Formula  Space group  Case  Functional  Remark  Result
In3GaSe3S  -  Cd substituting for Ga (next to 1 In, 1 S and 2 Se) in a sheet, 1 in 4  r2SCAN meta-GGA  -  net magnetic moment of the simulation cell (spin only) 1 μ_B; largest atomic spin magnetic moment 0.115 μ_B
MoSTe  Pnma  N substituting for S, 1 in 8  optB88-vdW  doubtful  net magnetic moment of the simulation cell (spin only) 0.328 μ_B; largest atomic spin magnetic moment 0.063 μ_B
Cd4AsSe2I  I-42m, No. 121  neutral vacant I site (Va_I), 32-site supercell  DSH  doubtful  net magnetic moment of the simulation cell (spin only) 0.250 μ_B; largest atomic spin magnetic moment 0.009 μ_B
wurtzite-derived Zn3MoN4  -  O incorporated on the N sublattice (O_N) (site 2 of 3), substituted fraction x = 1/16  mBJ  -  net magnetic moment of the simulation cell (spin only) 1 μ_B; largest atomic spin magnetic moment 0.721 μ_B
scheelite SrWO4  -  Hf incorporated on the W sublattice (Hf_W), 25% Hf doping  LMBJ  -  net magnetic moment of the simulation cell (spin only) 2 μ_B
Ga2TaSbO8  Cmmm  Sn substituting for Ga, 1 in 8  GGA-PBEsol  doubtful  net magnetic moment of the simulation cell (spin only) 0.177 μ_B; largest atomic spin magnetic moment 0.035 μ_B
CaSb2O4  C2/m, No. 12  neutral Li interstitial defect (Li_i), 28-site supercell  DFT-LDA  -  net magnetic moment of the simulation cell (spin only) 1 μ_B; largest atomic spin magnetic moment 0.119 μ_B
Mg3BN3  P4/mmm, No. 123  Hg incorporated on the B sublattice (Hg_B), substituted fraction x = 1/8  AM05  doubtful  net magnetic moment of the simulation cell (spin only) 0.000 μ_B; largest atomic spin magnetic moment 0.000 μ_B
MgAgCl3  R-3, No. 148  neutral vacant Ag site (Va_Ag), 40-site supercell  DFT-LDA  -  net magnetic moment of the simulation cell (spin only) 0.999 μ_B; largest atomic spin magnetic moment 0.184 μ_B
SrAcO2I  I4mm  S substituting for I, 1 in 5  GGA-PBEsol  -  net magnetic moment of the simulation cell (spin only) 1 μ_B; largest atomic spin magnetic moment 0.360 μ_B
Al2O3  Pbcn, No. 60  Sn incorporated on the Al sublattice (Sn_Al), substituted fraction x = 1/16  GGA-PBEsol  doubtful: the cell isn't fully relaxed  net magnetic moment of the simulation cell (spin only) 0.926 μ_B; largest atomic spin magnetic moment 0.198 μ_B
ScNiAlO4  Imma, No. 74  neutral vacant Ni site (Va_Ni), 28-site supercell  r2SCAN+rVV10  not the ground state  net magnetic moment of the simulation cell (spin only) 4 μ_B; largest atomic spin magnetic moment 1.608 μ_B
V3O7  Pmmn  neutral Li interstitial, 40-atom cell  BEEF-vdW  -  net magnetic moment of the simulation cell (spin only) 5 μ_B; largest atomic spin magnetic moment 0.615 μ_B
Nb2MoSi2  P4/mbm, No. 127  Cr incorporated on the Mo sublattice (Cr_Mo), substituted fraction x = 1/6  SOGGA  doubtful  net magnetic moment of the simulation cell (spin only) 1.159 μ_B
Rb5CuSb2  R-3m, No. 166  Eu incorporated on the Rb sublattice (Eu_Rb) (next to 8 Rb and 6 Sb), substituted fraction x = 1/20  GGA-PBEsol  doubtful  net magnetic moment of the simulation cell (spin only) 7.75 μ_B; largest atomic spin magnetic moment 7.058 μ_B
LiNbO3-type ZnTiO3  -  Gd incorporated on the Ti sublattice (Gd_Ti), substituted fraction x = 1/8  r2SCAN meta-GGA  -  net magnetic moment of the simulation cell (spin only) 6 μ_B; largest atomic spin magnetic moment 6.776 μ_B
RbK2TeH  P4/mmm, No. 123  Br incorporated on the Te sublattice (Br_Te), substituted fraction x = 1/8  GGA-PBEsol  -  net magnetic moment of the simulation cell (spin only) 1 μ_B; largest atomic spin magnetic moment 0.027 μ_B
CdAl4P4Se  R3m, No. 160  As incorporated on the Se sublattice (As_Se), substituted fraction x = 1/4  GGA-PBEsol  doubtful: the moment doesn't fit the electron count, so bands are partly filled on this k-mesh  net magnetic moment of the simulation cell (spin only) 0.556 μ_B; largest atomic spin magnetic moment 0.160 μ_B
chalcopyrite ZnGeAs2  I-42d  Ta substituting for Zn, 1 in 8  r2SCANh  doubtful: the k-mesh, or the interpolation on it, may be too coarse  net magnetic moment of the simulation cell (spin only) 1 μ_B; largest atomic spin magnetic moment 0.583 μ_B
Mg3CdZn2S6  R3m, No. 160  neutral vacant Zn site (Va_Zn) (site 1 of 2), 48-site supercell  r2SCAN+rVV10  -  net magnetic moment of the simulation cell (spin only) 1.97 μ_B; largest atomic spin magnetic moment 0.421 μ_B
AsOF  P21/c  P substituting for O, 12.5% P  BEEF-vdW  -  net magnetic moment of the simulation cell (spin only) 1 μ_B; largest atomic spin magnetic moment 0.385 μ_B
Ba2La2CoTe2O12  R-3, No. 148  neutral vacant O site (Va_O) (next to 1 Co and 1 Te), 38-site supercell  r2SCAN meta-GGA  -  net magnetic moment of the simulation cell (spin only) 6 μ_B; largest atomic spin magnetic moment 2.627 μ_B
PtOF2  -  Se substituting for F (2-fold site) in a sheet, 1 in 16  r2SCAN+D3(BJ)-ATM  -  net magnetic moment of the simulation cell (spin only) 1 μ_B; largest atomic spin magnetic moment 0.531 μ_B
CuBS2  I-42d, No. 122  C incorporated on the B sublattice (C_B), substituted fraction x = 1/10  HLE17  -  net magnetic moment of the simulation cell (spin only) 0.994 μ_B; largest atomic spin magnetic moment 0.190 μ_B
Al4PAsSb2  R3m, No. 160  neutral Sb on the Al site (Sb_Al) (next to 1 As and 3 P), 32-site supercell  r2SCAN meta-GGA  -  net magnetic moment of the simulation cell (spin only) 0.074 μ_B; largest atomic spin magnetic moment 0.013 μ_B
BiFeO3  R-3  Sb substituting for Bi, 1 in 8  HLE17  -  net magnetic moment of the simulation cell (spin only) 0.000 μ_B; largest atomic spin magnetic moment 1.182 μ_B
Cu2B2SSe3  C2, No. 5  P incorporated on the S sublattice (P_S), substituted fraction x = 1/4  GGA-PBEsol  doubtful  net magnetic moment of the simulation cell (spin only) 0.142 μ_B; largest atomic spin magnetic moment 0.021 μ_B
Y2CN2O2  P6_3/mmc, No. 194  neutral vacant C site (Va_C), 42-site supercell  r2SCAN meta-GGA  -  net magnetic moment of the simulation cell (spin only) 2 μ_B; largest atomic spin magnetic moment 0.410 μ_B
ScTlGeBr6  P312, No. 149  Pb incorporated on the Tl sublattice (Pb_Tl), substituted fraction x = 1/6  DFT-LDA  -  net magnetic moment of the simulation cell (spin only) 1 μ_B; largest atomic spin magnetic moment 0.151 μ_B
LiH2SeI  Pmma, No. 51  Sb incorporated on the Se sublattice (Sb_Se), substituted fraction x = 1/8  r2SCAN meta-GGA  -  net magnetic moment of the simulation cell (spin only) 1 μ_B; largest atomic spin magnetic moment 0.365 μ_B
MnVP2O8F2  P-1, No. 2  neutral native O interstitial (O_i), 28-site supercell  GGA-PBEsol  -  net magnetic moment of the simulation cell (spin only) 8 μ_B; largest atomic spin magnetic moment 3.259 μ_B
Ti6Al2O  Fm-3m, No. 225  neutral vacant Al site (Va_Al), 36-site supercell  r2SCAN+D3(BJ)-ATM  doubtful: the moment doesn't fit the electron count, so bands are partly filled on this k-mesh  net magnetic moment of the simulation cell (spin only) 3.886 μ_B; largest atomic spin magnetic moment 0.178 μ_B